Simulation summary

With r2SCAN+rVV10//rev-vdW-DF2, we obtain for an adlayer of NH on Ni(111) (0.85 nm² cell) (remark: not checked against measurements; the surface itself rearranges; lies above a mixture of thinner and denser layers in rev-vdW-DF2) an E_f per adsorbate at 10.6 nm⁻² (average, referenced to NH₃(g) and H₂(g)) of 0.21 eV.
With optB88-vdW//rev-vdW-DF2, we obtain for NH on Mo(321) (1.11 nm² cell) an E_f per adsorbate at 12.6 nm⁻² (average, referenced to NH₃(g) and H₂(g)) of -1.09 eV, an E_f per adsorbate at 14.4 nm⁻² (average, referenced to NH₃(g) and H₂(g)) of -1.02 eV and an E_f per adsorbate at 16.2 nm⁻² (average, referenced to NH₃(g) and H₂(g)) of -0.96 eV.
Calculations on an adlayer of atomic H on Rh(211) (1.07 nm² cell) with optB88-vdW//rev-vdW-DF2 (remark: lies above a mixture of thinner and denser layers in rev-vdW-DF2) yield a mean energy of formation per adsorbate from H₂(g) at 15.0 per nm² of -0.41 eV.
Calculations on an atomic nitrogen overlayer on the Mo/Si-terminated tetragonal MoSi₂(110) surface (1.25 nm² cell) with RPBE//rev-vdW-DF2 (remark: not checked against measurements; the surface itself rearranges; at best metastable in rev-vdW-DF2; lies above a mixture of thinner and denser layers in rev-vdW-DF2; may be far too high, as forms that rebuild the surface were set aside) yield a mean energy of formation per adsorbate from N₂(g) at 11.2 per nm² of 0.04 eV.
Calculations on a CHC adlayer on the Al-terminated γ-TiAl(110) surface (1.37 nm² cell) with optB88-vdW//rev-vdW-DF2 (remark: not checked against measurements; the surface itself rearranges) yield an E_f per adsorbate at 8.8 nm⁻² (average, referenced to CH₄(g) and H₂(g)) of 2.79 eV.
Calculations on SiF on Ir(211) (1.09 nm² cell) with rev-vdW-DF2 yield an E_f/adsorbate (mean) at 11.0 per nm², gas references HF, SiH₄ and H₂ of -2.98 eV.
With rev-vdW-DF2, we obtain for an adlayer of SiF on the Si termination of CoSi₂(111) (1.12 nm² cell) (remark: not checked against measurements; at best metastable in rev-vdW-DF2; lies above a mixture of thinner and denser layers in rev-vdW-DF2) an E_f/adsorbate (mean) at 12.6 per nm², gas references HF, SiH₄ and H₂ of -1.21 eV.
Calculations on N/Cu(111) adlayer system with atomic N (0.9 nm² cell) with RPBE//rev-vdW-DF2 (remark: the surface itself rearranges) yield a mean energy of formation per adsorbate from N₂(g) at 4.4 per nm² of 1.52 eV and a mean energy of formation per adsorbate from N₂(g) at 6.7 per nm² of 1.46 eV.
Calculations on an adlayer of CH on Ni/Si-terminated NiSi(010) (axes b < a < c) (1.16 nm² cell) with r2SCAN+rVV10//rev-vdW-DF2 (remark: not checked against measurements; the surface itself rearranges) yield an E_f per adsorbate at 8.7 nm⁻² (average, referenced to CH₄(g) and H₂(g)) of 1.43 eV, an E_f per adsorbate at 10.4 nm⁻² (average, referenced to CH₄(g) and H₂(g)) of 1.60 eV and an E_f per adsorbate at 13.9 nm⁻² (average, referenced to CH₄(g) and H₂(g)) of 1.81 eV.
With rev-vdW-DF2, we obtain for adsorbed layer of F atoms on Si-terminated NiSi₂(111) (1.15 nm² cell) (remark: not checked against measurements; the surface itself rearranges; may be far too high, as forms that rebuild the surface were set aside) a mean energy of formation per adsorbate from F₂(g) at 10.4 per nm² of -3.90 eV, a mean energy of formation per adsorbate from F₂(g) at 13.0 per nm² of -3.85 eV, a mean energy of formation per adsorbate from F₂(g) at 16.5 per nm² of -3.79 eV, a mean energy of formation per adsorbate from F₂(g) at 17.4 per nm² of -3.76 eV and a mean energy of formation per adsorbate from F₂(g) at 18.2 per nm² of -3.76 eV.
With r2SCAN+rVV10//rev-vdW-DF2, we obtain for NH₂/CoSi(100), Co/Si-terminated surface (1.17 nm² cell) (remark: not checked against measurements; the energy of spin polarization is rev-vdW-DF2's; the slab's lower magnetic state isn't used) an E_f per adsorbate at 0.9 nm⁻² (average, referenced to NH₃(g) and H₂(g)) of -1.05 eV, an E_f per adsorbate at 3.4 nm⁻² (average, referenced to NH₃(g) and H₂(g)) of -0.94 eV and an E_f per adsorbate at 5.1 nm⁻² (average, referenced to NH₃(g) and H₂(g)) of -0.87 eV.
Calculations on an adlayer of CHC on Si-terminated TiSi(210) (axes b < c < a) (0.97 nm² cell) with optB88-vdW//rev-vdW-DF2 (remark: not checked against measurements) yield an E_f per adsorbate at 1.0 nm⁻² (average, referenced to CH₄(g) and H₂(g)) of 2.79 eV, an E_f per adsorbate at 2.1 nm⁻² (average, referenced to CH₄(g) and H₂(g)) of 2.79 eV, an E_f per adsorbate at 3.1 nm⁻² (average, referenced to CH₄(g) and H₂(g)) of 2.78 eV and an E_f per adsorbate at 4.1 nm⁻² (average, referenced to CH₄(g) and H₂(g)) of 2.79 eV.
Calculations on an adlayer of CH on Si-terminated IrSi(011) (axes b < a < c) (1.57 nm² cell) with RPBE//rev-vdW-DF2 (remark: not checked against measurements) yield an E_f per adsorbate at 0.6 nm⁻² (average, referenced to CH₄(g) and H₂(g)) of 2.24 eV.
With rev-vdW-DF2, we obtain for H/Ru(0001) adlayer system with atomic H (1.02 nm² cell) a mean energy of formation per adsorbate from H₂(g) at 15.7 per nm² of -0.56 eV, a mean energy of formation per adsorbate from H₂(g) at 17.7 per nm² of -0.47 eV, a mean energy of formation per adsorbate from H₂(g) at 21.6 per nm² of -0.35 eV and a mean energy of formation per adsorbate from H₂(g) at 23.6 per nm² of -0.31 eV.
Calculations on an adlayer of MoCp on Si-terminated Mo3Si(110) (2.03 nm² cell) with rev-vdW-DF2 (remark: not checked against measurements; a forced packing, past saturation) yield a mean formation energy per adsorbate at 4.4 per nm², against Mo(s), CH₄(g) and H₂(g) of 5.30 eV and a mean formation energy per adsorbate at 5.9 per nm², against Mo(s), CH₄(g) and H₂(g) of 6.00 eV.
Calculations on CH₃O/CoAl(110), Al/Co-terminated surface (0.91 nm² cell) with rev-vdW-DF2 (remark: not checked against measurements; the surface itself rearranges) yield an E_f/adsorbate (mean) at 9.9 per nm², gas references CH₄, H₂O and H₂ of 0.39 eV and an E_f/adsorbate (mean) at 11.0 per nm², gas references CH₄, H₂O and H₂ of 0.54 eV.
Calculations on O/W(110) adlayer system with atomic O (1.14 nm² cell) with r2SCAN+rVV10//rev-vdW-DF2 (remark: the surface itself rearranges; at best metastable in rev-vdW-DF2) yield a mean energy of formation per adsorbate from O₂(g) at 19.3 per nm² of -3.47 eV.
With optB88-vdW//rev-vdW-DF2, we obtain for an adlayer of SiH on the Si termination of Mo₅Si₃(110) (1.01 nm² cell) (remark: not checked against measurements; at best metastable in rev-vdW-DF2; lies above a mixture of thinner and denser layers in rev-vdW-DF2) an E_f per adsorbate at 14.9 nm⁻² (average, referenced to SiH₄(g) and H₂(g)) of 0.21 eV.
Calculations on CN on Si-terminated t-WSi₂(112) (1.24 nm² cell) with r2SCAN+rVV10//rev-vdW-DF2 (remark: not checked against measurements; the surface itself rearranges) yield an E_f/adsorbate (mean) at 4.8 per nm², gas references CH₄, NH₃ and H₂ of 2.72 eV and an E_f/adsorbate (mean) at 9.6 per nm², gas references CH₄, NH₃ and H₂ of 3.01 eV.
With RPBE//rev-vdW-DF2, we obtain for an adlayer of atomic I on Si-terminated C49-TiSi2(021) (axes a < c < b) (1.36 nm² cell) (remark: not checked against measurements) a mean energy of formation per adsorbate from I2(g) at 6.6 per nm² of -0.90 eV and a mean energy of formation per adsorbate from I2(g) at 7.4 per nm² of -0.80 eV.
With rev-vdW-DF2, we obtain for an adlayer of CH3CH(CH2)CH3 on Al/Sc-terminated Al3Sc(111) (1.16 nm² cell) (remark: not checked against measurements; the surface itself rearranges; a forced packing, past saturation) an E_f per adsorbate at 6.0 nm⁻² (average, referenced to CH₄(g) and H₂(g)) of 2.99 eV.
Calculations on an adlayer of CH3C on Si-terminated ZrSi2(021) (axes c < a < b) (0.92 nm² cell) with rev-vdW-DF2 (remark: not checked against measurements; lies above a mixture of thinner and denser layers in rev-vdW-DF2) yield an E_f per adsorbate at 7.6 nm⁻² (average, referenced to CH₄(g) and H₂(g)) of 2.12 eV.
With r2SCAN+rVV10//rev-vdW-DF2, we obtain for an adlayer of atomic F on Pt(111) (1.29 nm² cell) a mean energy of formation per adsorbate from F₂(g) at 0.8 per nm² of -2.15 eV, a mean energy of formation per adsorbate from F₂(g) at 2.3 per nm² of -2.12 eV, a mean energy of formation per adsorbate from F₂(g) at 4.7 per nm² of -2.08 eV, a mean energy of formation per adsorbate from F₂(g) at 7.0 per nm² of -2.05 eV, a mean energy of formation per adsorbate from F₂(g) at 9.3 per nm² of -2.01 eV and a mean energy of formation per adsorbate from F₂(g) at 11.7 per nm² of -1.98 eV.
With optB88-vdW//rev-vdW-DF2, we obtain for an adlayer of atomic N on Si-terminated MnP-type RhSi(011) (axes b < a < c) (1.58 nm² cell) (remark: not checked against measurements; the surface itself rearranges; at best metastable in rev-vdW-DF2) a mean energy of formation per adsorbate from N₂(g) at 13.9 per nm² of 0.68 eV.